First-principles data

vanadium- and nitrogen-doped TiO2 anatase (2 V in place of titanium and 2 N in place of oxygen in 8 formula units), lowest arrangement found, stress-free, space group P21, the ideal anatase cell's axes a ≤ b; DFT-LDA (remark: not checked against measurements; the cell is polar, so this may be a frozen ferroelectric's response; includes local shifts around the defects); ionic polarization calculated from formal charges 10.9 μC/cm2
O adatom defect in free-standing monolayer MoSi2N4; HSE06 hybrid DFT (remark: an unsure charge correction; such values missed their lab check); charge-state transition level (2-/-) referenced to the VBM 1.67 eV; charge-state transition level (2-/-) under the CBM 0.61 eV; (-1/-2) charge transition level relative to the vacuum level -4.12 eV
the reaction COOH* → CO2* + H* on Pt(111); optB88-vdW//rev-vdW-DF2 (remark: the same calculation in rev-vdW-DF2 missed its lab check); E_TS − E_IS, with the adsorbed reactant as initial state 0.71 eV
an isolated pair of neutral Mo and In atoms, lowest electronic state found, classical scattering by the repulsive part of the potential, by centre-of-mass energy; scalar-relativistic LDA (remark: not checked against measurements); momentum-transfer cross section at 100 eV 5.18 Å²; momentum-transfer cross section at 300 eV 3.26 Å²; momentum-transfer cross section at 1000 eV 1.84 Å²; momentum-transfer cross section at 3000 eV 1.00 Å²
reaction (Cp)* → CHCHCHCHCH* on Si-terminated NbSi2(10-12); harmonic transition-state theory on r2SCAN+rVV10//rev-vdW-DF2 (remark: the same calculation in rev-vdW-DF2 missed its lab check on barriers); log10 of the forward rate coefficient in s⁻¹ at 200 °C -0.3; log10 of the forward rate coefficient in s⁻¹ at 300 °C 1.9; log10 of the forward rate coefficient in s⁻¹ at 400 °C 3.5; log10 k_r (s⁻¹) for the reverse reaction at 300 °C 0.0
amorphous InGaZnO4 (cooled at 3 K/ps), In atom (bonded to 5 O; 3.74 Å from the defect) at an O vacancy (charge +2; the missing O was bonded to 1 In, 1 Ga and 2 Zn; nearest metals Ga at 1.9 Å, In at 2.1 Å, Zn at 2.5 Å, Zn at 2.5 Å and In at 3.7 Å); LAK on r2SCAN geometries (remark: such values missed their lab check, which had only other elements; a learned potential made the glass); ¹¹⁵In quadrupolar coupling constant C_Q -119 MHz
hydroxylated α-Al2O3(0001) with 15.3 bridging OH/nm², reaction O-H* + AlH3(NEtMe2) → O-AlH2(NEtMe2)* + H2 (first ligand exchange), 1.37 nm² cell; RPBE//r2SCAN+rVV10 (remark: not checked against measurements); energy of adsorption before reaction, with negative values for bound states -0.20 eV; E(separated products) − E(separated reactants) -0.19 eV; reaction energy from separated reactants to separated products, best site found -0.57 eV; reaction energy to the adsorbed product state, referenced to the separated reactants, before desorption -0.15 eV; desorption energy of the gaseous product -0.04 eV
o-hafnium oxide in Pca21, substitutional Si on the Hf site (Si_Hf), in its lowest form at each charge; HSE06 hybrid DFT (remark: the supercell may bias an open shell's anisotropy; not checked against measurements); minimum eigenvalue of the elastic dipole tensor P(q = -1), electron chemical potential at the VBM (positive for a defect that expands the host) 2.5 eV; intermediate principal double-force moment of the defect (elastic dipole, positive = expansive), charge -1, Fermi level at the top of the valence band 4.2 eV; largest elastic dipole eigenvalue at charge -1, Fermi energy at the valence-band maximum (positive if the lattice expands) 7.0 eV
non-crystalline In2O3, O atom (bonded to 4 In; 3.34 Å from the defect) at an O vacancy (charge 0; the missing O was bonded to 3 In; nearest metals In at 1.8 Å, In at 1.8 Å, In at 2.5 Å, In at 3.4 Å and In at 3.7 Å); HSE06 on r2SCAN geometries (remark: such values missed their lab check; a learned potential made the glass); electric quadrupole coupling constant C_Q of the O-17 nucleus -2.02 MHz
a-Si3N4 with 4.3 NH2/nm² and 4.3 NH/nm², C6H6 adsorbed, 1.16 nm² cell; optB88-vdW//r2SCAN+rVV10 (remark: not checked against measurements; one patch of a glass that a learned potential made; the slab has a lower form); energy of molecular adsorption, with negative values meaning bound -0.60 eV
α-quartz silica in P3221, As–H complex (As_Si–H_i), charge -1, spin 1/2, about C1 symmetry, nucleus: Si with 4 O at 1.60 to 1.63 Å, 3.04 Å from the atom with the most spin; PBEsol on HSE06 geometries (remark: this charge is never the stable one; the isotropic part lacks core polarization); isotropic part of the ²⁹Si hyperfine tensor -12.8 MHz; anisotropic ²⁹Si hyperfine constant b (A∥ = a + 2b) -1.15 MHz
gaseous MnCl3, name: manganese trichloride; ωB97M-V//ωB97X-D3(BJ) (remark: spin-contaminated); ΔE_relax (cation, neutral geometry → rearranged cation geometry) -0.89 eV
the gas-phase ion-pair formation e⁻ + WF4Cl → WF3Cl⁺ + F⁻ + e⁻; PBE0-D3(BJ)//ωB97X-D3(BJ) (remark: not checked against measurements); thermochemical threshold at 0 K 10.03 eV
ScF3(100) surface at its five-coordinated site, reaction Sc* + 3 F* + Si(CH3)3(OCH3)(g) → Sc vacancy + ScF2(OCH3)(g) + SiF(CH3)3(g) at a top Sc atom (originally bonded to 5 F), 1.62 nm² cell; r2SCAN+rVV10 (remark: this method missed its lab check on which materials etch; the vacancy's form may be peculiar to r2SCAN+rVV10); total reaction energy per atom removed 5.36 eV
amorphous InZnO_x (In/Zn = 2/1), In atom (bonded to 6 O; 3.41 Å from the defect) at an O vacancy (charge +2; the missing O was bonded to 4 In; nearest metals In at 2.0 Å, In at 2.1 Å, In at 2.3 Å, In at 2.6 Å and In at 3.4 Å); HSE06 on r2SCAN geometries (remark: such values missed their lab check, which had only other elements; a learned potential made the glass); ¹¹⁵In quadrupolar coupling constant C_Q 216 MHz
reaction cyclo[C(CH2CH3)(Si)CHCHCHCH]* → (EtCp)* + Si* on Si-terminated IrSi(011) (axes b < a < c); RPBE//rev-vdW-DF2 (remark: not checked against measurements); reaction energy at infinite separation of the adsorbed species -0.13 eV
a free-standing (-111) film of 6 cation layers cut from monoclinic (P21/c) ZrO2, bare, doped with 2 Y for Zr and 1 O vacancy per 44 Å² cell, dopants in the second cation layer; PBEsol on r2SCAN+rVV10 geometries (remark: not checked against measurements); dopant formation energy with bixbyite Y2O3 as source and monoclinic ZrO2 as sink 0.392 eV per Y; change in vacuum-level offset upon doping (face nearer the dopants minus far face) -0.47 eV
gas-phase reaction SiF3(SH) → SiF3 + SH; ωB97M(2)//PBE0-D3(BJ) (remark: not checked against measurements); bond dissociation enthalpy at 298 K 405.3 kJ/mol
CH2N(ads) on NiAl(110) with Al/Ni termination; RPBE//rev-vdW-DF2 (remark: the same calculation in rev-vdW-DF2 missed its lab check); formation energy relative to CH4(g), NH3(g) and H2(g) 2.02 eV
gas-phase reaction Sn(OtBu)4 → Sn(OH)(OtBu)3 + Me2C=CH2; ωB97M(2)//PBE0-D3(BJ) (remark: not checked against measurements); reaction enthalpy ΔH_r at T = 298 K 72.1 kJ/mol
Cl_i in a-In-Ga-Zn-O (In:Ga:Zn = 1:3:6), charge -1, as a chloride ion, with Cl bonded to Zn at 2.53 Å, Ga at 2.58 Å, Zn at 2.71 Å, Zn at 2.77 Å, In at 2.84 Å; r2SCAN meta-GGA (remark: a learned potential made the glass); highest harmonic wavenumber of the defect with the host atoms frozen 253 1/cm; Bader charge on that Cl atom -0.70 e
silicon (Si), N–vacancy pair (N_Si–Vac_Si), in its lowest form at each charge; r2SCAN meta-GGA (remark: the spin is unsure); charge-state -1 relaxation volume, Fermi level pinned to the valence band edge -39.8 Å^3; relaxation volume in charge state -1 with the Fermi level at the conduction band minimum -37.0 Å^3; (dE_f/dε_∥)_min over orientations, (001) biaxial strain, tension positive, q = -1, E_F = E_VBM 213 meV/%; largest (most positive) strain derivative of the formation energy among defect orientations, (001) biaxial tension, charge state -1, Fermi level at the valence band maximum 351 meV/%; strain sensitivity of the defect formation energy under [110] uniaxial tensile stress, signed minimum over orientations (q = -1, Fermi level at VBM) 40 meV/%; upper limit over orientations of the formation energy vs. tensile strain slope, uniaxial stress along [110], charge -1, Fermi energy at the valence band edge 289 meV/%
monoclinic HZO (HfZrO4) in Pc, C–vacancy complex (C_O–Vac_O), polar orthorhombic phase, Hf and Zr in alternate (001) planes, charge +3, spin 1/2, on the O site with 1 Hf and 2 Zr at a mean 2.11 Å and the O site with 2 Hf and 1 Zr at a mean 2.11 Å, about C1 symmetry, nucleus: O with 2 Hf at 2.13 to 2.28 Å and 2 Zr at 2.16 to 2.22 Å, 2.69 Å from the atom with the most spin; HSE06 hybrid DFT; principal component of A(¹⁷O) with the smallest absolute value -0.48 MHz; intermediate-magnitude principal value of the ¹⁷O hyperfine tensor -0.74 MHz; principal component of A(¹⁷O) with the largest absolute value -17.3 MHz; core-polarization contribution to the ¹⁷O isotropic hyperfine coupling constant 4.34 MHz
aqueous cleavage of the Si-N bond of Si(NH2)3-NHSiH3 (a cluster model of silicon nitride) by water (helped by acetic acid), 3 further explicit waters, etchant at 1 mol/L, associative path; ωB97M-V/SMD//B3LYP-D4 (remark: this method missed its lab check; ωB97M-V's Si-N barriers are far below those from measured etch rates); gas-phase electronic energy term in the Gibbs free energy barrier ΔG‡ at 25 °C 68.8 kJ/mol; contribution of implicit solvation to the free energy of activation at 25 °C -109.4 kJ/mol; zero-point vibrational energy (ZPVE) contribution to the Gibbs energy of activation at 25 °C 12.6 kJ/mol; ΔH‡_thermal (25 °C, excl. ZPE) -0.5 kJ/mol; entropic barrier −TΔS‡ at 25 °C 53.8 kJ/mol
dissociative (e,2e) ionization of gas-phase GeF(NH2) to NH2⁺ and neutral GeF; CCSD(T)//ωB97X-D3(BJ) (remark: not checked against measurements); thermochemical threshold at 0 K 15.03 eV
hexagonal ruthenium (Ru) in P63/mmc, interstitial H-H pair, 96-site supercell; r2SCAN meta-GGA (remark: not checked against measurements); maximum binding energy among the configurations examined (attraction positive) 0.006 eV
gas-phase dissociative electron attachment e⁻ + GeH3(OtBu) → GeH3⁻ + OtBu; r2SCAN-D4//ωB97X-D3(BJ) (remark: not checked against measurements); thermochemical threshold at 0 K 1.90 eV
clean AlN(10-10) surface, C atom (bonded to H and 2 C; C-C 1.39 Å) of intact adsorbed pyridine, coverage 1.08 per nm²; r2SCAN+rVV10; C–H bond length 1.08 Å; height h above the top non-H atom of the adsorbate-free slab 4.8 Å
I atom loss from gaseous CF2I to form CF2; r2SCAN-D4//ωB97X-D3(BJ) (remark: not checked against measurements); D_0 1.18 eV
CH3CH2I on W(110); RPBE//rev-vdW-DF2 (remark: the same calculation in rev-vdW-DF2 missed its lab check); adsorption energy ΔE_ads (exothermic negative) -0.52 eV; formation energy relative to CH4(g), HI(g) and H2(g) 0.95 eV
a free-standing (010) film of 6 cation layers cut from polar orthorhombic (Pca21) ZrO2, polar axis c, with 1 NH3 taken up on each face per 27 Å² cell; r2SCAN+rVV10 (remark: not checked against measurements; sensitive to the arrangement of H; the k-mesh can miss a band edge); bulk-referenced electron affinity (average of the two surfaces) 1.29 eV
amorphous oxide with a metal composition of In:Ga:Zn = 2:1:1, O atom (bonded to 2 In and 1 Ga; to 2 In and 2 Ga without the defect; 3.48 Å from the defect) at interstitial H (charge +1; as a hydroxyl; nearest metals In at 2.7 Å, In at 2.7 Å, In at 2.8 Å, In at 3.2 Å and Ga at 3.4 Å); r2SCAN meta-GGA (remark: not checked against measurements; a learned potential made the glass; without the cell's charged background, about 0.2 eV higher per unit of positive charge; with the core hole its sign may differ); O 1s XPS binding energy shift (initial-state approximation) referenced to the mean of all O sites in the defect-free film 0.10 eV; initial-state contribution to the O 1s binding energy shift, referenced to the same atom with no defect present 0.20 eV